Computed values

Formula & Space group & Functional & Bader volume averaged over Ni sites [Å3] & Bader volume averaged over Pt sites [Å3] & Bader volume averaged over Zn sites [Å3] \\
\hline
Ni$_{12}$Pt$_3$Zn & P4/mmm, No. 123 & r2SCAN meta-GGA & 10.5 & 16.6 & 10.6 \\